DFT results

Mg2ScTiIr2Zn2 (space group P-4m2)
functional: r²SCAN
c33: 155.7 GPa
c44: 79.53 GPa
νH: 0.327
longitudinal wave velocity of the polycrystalline aggregate: 4.738 km s⁻¹
transverse wave speed cT in a polycrystalline solid: 2.401 km s⁻¹
θD from the mean sound velocity: 319.3 K

Ta4Mo (space group R-3m)
functional: SG4
c33: 343.2 GPa
c44: 81.45 GPa
νH: 0.344
longitudinal wave velocity of the polycrystalline aggregate: 4.528 km s⁻¹
transverse wave speed cT in a polycrystalline solid: 2.210 km s⁻¹
θD from the mean sound velocity: 286.4 K

CoGe2Ta (space group #129)
functional: r²SCAN
c33: 270.2 GPa
c44: 122.8 GPa
νH: 0.256
longitudinal wave velocity of the polycrystalline aggregate: 5.396 km s⁻¹
transverse wave speed cT in a polycrystalline solid: 3.090 km s⁻¹
θD from the mean sound velocity: 418.7 K

CoInNi2Sb (space group #156)
functional: PBEsol
c33: 248.3 GPa
c44: 56.63 GPa
νH: 0.330
longitudinal wave velocity of the polycrystalline aggregate: 4.936 km s⁻¹
transverse wave speed cT in a polycrystalline solid: 2.487 km s⁻¹
θD from the mean sound velocity: 336.1 K

BiCa4ClSe2 (space group #139)
functional: HSE06
c33: 76.36 GPa
c44: 21.99 GPa
νH: 0.229
longitudinal wave velocity of the polycrystalline aggregate: 4.304 km s⁻¹
transverse wave speed cT in a polycrystalline solid: 2.553 km s⁻¹
θD from the mean sound velocity: 276.2 K

CsCdBiBr6 (space group P312)
functional: HSE06
c33: 10.54 GPa
c44: 4.16 GPa
νH: 0.334
longitudinal wave velocity of the polycrystalline aggregate: 2.020 km s⁻¹
transverse wave speed cT in a polycrystalline solid: 1.009 km s⁻¹
θD from the mean sound velocity: 96.59 K

CaCl6Ti (space group #148)
functional: LDA
c33: 57.19 GPa
c44: 21.79 GPa
νH: 0.309
longitudinal wave velocity of the polycrystalline aggregate: 4.520 km s⁻¹
transverse wave speed cT in a polycrystalline solid: 2.376 km s⁻¹
θD from the mean sound velocity: 280.3 K

YScCTe (space group P63mc), on the lattice of YScCSe
functional: PBEsol
c33: 251.3 GPa
c44: 116.6 GPa
νH: 0.276
longitudinal wave velocity of the polycrystalline aggregate: 6.303 km s⁻¹
transverse wave speed cT in a polycrystalline solid: 3.508 km s⁻¹
θD from the mean sound velocity: 445.9 K

LaTaO4 (lanthanum tantalate) (space group #141)
functional: r²SCAN
c33: 250.3 GPa
c44: 33.08 GPa
νH: 0.359
longitudinal wave velocity of the polycrystalline aggregate: 5.137 km s⁻¹
transverse wave speed cT in a polycrystalline solid: 2.411 km s⁻¹
θD from the mean sound velocity: 317.0 K

Sr4ZnCdPb4O2S12 (space group P-4)
functional: HSE12s
c33: 76.08 GPa
c44: 15.56 GPa
νH: 0.298
longitudinal wave velocity of the polycrystalline aggregate: 3.712 km s⁻¹
transverse wave speed cT in a polycrystalline solid: 1.990 km s⁻¹
θD from the mean sound velocity: 222.5 K

Cs2TeCl4I2 (space group I4/m)
functional: vdW-DF3-opt1
c33: 18.41 GPa
c44: 9.65 GPa
νH: 0.312
longitudinal wave velocity of the polycrystalline aggregate: 2.471 km s⁻¹
transverse wave speed cT in a polycrystalline solid: 1.292 km s⁻¹
θD from the mean sound velocity: 131.9 K

W2Mn4GeSi (space group P4/mmm)
functional: r²SCAN
c33: 499.6 GPa
c44: 110.2 GPa
νH: 0.296
longitudinal wave velocity of the polycrystalline aggregate: 6.199 km s⁻¹
transverse wave speed cT in a polycrystalline solid: 3.336 km s⁻¹
θD from the mean sound velocity: 480.9 K

O6S2SeYb6 (space group #162)
functional: r²SCAN
c33: 235.3 GPa
c44: 89.43 GPa
νH: 0.264
longitudinal wave velocity of the polycrystalline aggregate: 5.151 km s⁻¹
transverse wave speed cT in a polycrystalline solid: 2.917 km s⁻¹
θD from the mean sound velocity: 386.4 K

BaGeO3 (barium germanate) (space group #166), on the lattice of BaSiO3
functional: r²SCAN
c33: 463.2 GPa
c44: 82.03 GPa
νH: 0.284
longitudinal wave velocity of the polycrystalline aggregate: 6.820 km s⁻¹
transverse wave speed cT in a polycrystalline solid: 3.743 km s⁻¹
θD from the mean sound velocity: 545.0 K

NbPt2Al3 (space group P4/mmm)
functional: PBEsol
c33: 234.2 GPa
c44: 93.24 GPa
νH: 0.359
longitudinal wave velocity of the polycrystalline aggregate: 4.986 km s⁻¹
transverse wave speed cT in a polycrystalline solid: 2.340 km s⁻¹
θD from the mean sound velocity: 318.1 K

TlLuTe2 (space group P63/mmc)
functional: PBEsol
c33: 68.46 GPa
c44: 25.85 GPa
νH: 0.257
longitudinal wave velocity of the polycrystalline aggregate: 2.807 km s⁻¹
transverse wave speed cT in a polycrystalline solid: 1.605 km s⁻¹
θD from the mean sound velocity: 167.3 K